Computed values

CuAu-ordered GaAs0.5Sb0.5, uniaxially strained by +4.5% along [001], zero transverse strain
functional: MACE-MPA-0 (machine-learned potential)
energy difference ΔE with respect to the unstrained lattice: 12.52 meV/atom
uniaxial stress (+ tensile, − compressive): 3.267 GPa

triclinic MoTe4Br (space group P-1, triclinic), under 4 GPa
functional: MACE-MPA-0+D3(BJ) (machine-learned potential)
remark: doubtful: it relaxed to a cell whose proportions differ from the given one's by over 8%
volume per atom: 25.6 Å3/atom

2H-indium arsenide
functional: PBEsol
remark: doubtful
GH: 24.03 GPa
aggregate Young's modulus Y (VRH): 62.97 GPa
elastic stiffness constant C11: 89.23 GPa
elastic stiffness constant C12: 45.22 GPa
elastic stiffness constant C13: 30.29 GPa
elastic stiffness constant C33: 108.2 GPa
experiment: InAs (F-43m): shear modulus 30.5 GPa (isotropic average), Young's modulus 74 GPa

monoclinic YAlTaNbO8 (space group P2, monoclinic), under uniaxial strain of -1% in the [010] direction
functional: PBE0@PBE
calculated minimum vertical band gap: 6.230 eV

orthorhombic TlGaPAs (space group Pmm2, orthorhombic), under uniaxial strain of +1% in the [001] direction
functional: PBE
calculated energy gap: 0.00 eV

cubic perovskite cesium zinc trifluoride
functional: PBEsol
formation energy: -2.50 eV/atom

rhombohedral ScGaO3 (space group R3c, rhombohedral)
functional: PBEsol
volume per atom: 10.6 Å3/atom

PbCdSSe (space group Pmm2)
functional: r²SCAN
average electron effective mass: 0.45 m_0